First-principles data

Calculations on CaSnO3 (space group R-3) with DFT-r2SCAN yield an electronic permittivity by r2SCAN of 3.58. Calculations on Bi$_2$Si$_2$O$_7$ (space group #2) with DFT-r2SCAN yield an electronic permittivity by r2SCAN of 3.60.